MACE-MPA-0 (machine-learned potential) run on orthorhombic-II hafnia finished: formation energy = -3.60 eV/atom; vs expt.: HfO2 (monoclinic, P21/c): formation enthalpy -1117.6 kJ/mol, or -3.861 eV/atom (298 K, combustion calorimetry)
rVV10 run on Nb3MoS8 (space group R3m), -1.5% biaxial strain in the (0001) plane finished: DOS near EF (about ±0.4 eV) = 0.644 states/eV per atom, strain-induced change in total energy = 6.578 meV atom⁻¹, average in-plane normal stress (+ tensile, − compressive) = -3.624 GPa
DD-r2SCANH run on ZrMo2O8 (zirconium molybdate) (space group C2/m), [100]–[010] shear strain: +2.25% finished: calculated energy gap = 5.36 eV
PET-OMat-S (machine-learned potential) run on ScTiNi4 (space group F-43m) finished: formation energy = -0.43 eV/atom